With r²SCAN, we obtain for GdTiGe in I4/mmm, No. 139 a V$_{zz}$(Gd) of -1.85 ×10²¹ V/m², an EFG asymmetry (Gd) of 0.00, an absolute value of the nuclear quadrupole coupling constant of gadolinium of 56.9 MHz, a position of the highest-frequency peak in the gadolinium NQR spectrum of 28.5 MHz, a V$_{zz}$(Ti) of 0.67 ×10²¹ V/m² and an EFG asymmetry (Ti) of 0.27.